Calculated properties

crystal; space group; functional; volume per atom [Å3/atom]
BaTiGe3O9; P-6c2; r²SCAN+rVV10; 14.6
Ti2Zr8Sb7; No. 58; r2SCAN; 21.7